First-principles data

* Nd2TiN2S2 (space group No. 139): r2SCAN electronic permittivity 10.41, lowest optical vibration -211 cm⁻¹, highest vibration at Γ, with the longitudinal shift 606 cm⁻¹, largest principal refractive index 3.36, largest principal Born charge of Ti 9.61 e